DFT results

At the vdW-DF2 level, EtSH adsorbed on bare Cu(100) (coverage 0.99 per nm², intact) shows a shortest S_ads–Cu_surf bond distance of 2.49 angstrom.